Crystal & Case & Functional & Remark & Average defect-induced change in the initial-state O 1s binding energy of the same atoms [eV] \\
\hline
a-InGaZnO$_4$ & 14 O atoms (those within 4 Å of the defect) at an O vacancy (charge 0; the missing O was bonded to 1 Ga and 3 Zn; nearest metals Zn at 1.7 Å, Zn at 1.8 Å, Ga at 1.8 Å, Zn at 2.6 Å and In at 3.4 Å) & r2SCAN & not checked against measurements; a learned potential made the glass & -0.04 \\